According to LAK on r2SCAN geometries, an O atom (bonded to 1 In and 2 Ga; 2.52 Å from the defect) at an O vacancy holding one H (charge -1; as H on metal; the missing O was bonded to 1 In, 1 Ga and 1 Zn; nearest metals Zn at 1.5 Å, Ga at 2.0 Å, In at 2.8 Å, In at 3.2 Å and Ga at 3.3 Å) in amorphous InGaZnO₄ cooled from the melt at 270 K/ps (remark: such values missed their lab check; a learned potential made the glass; it may ionize in a larger cell; metals trap two of the electrons, and in HSE06 such forms are almost never as stable as charge +1) has a ¹⁷O NMR quadrupolar coupling parameter C_Q of 5.20 MHz.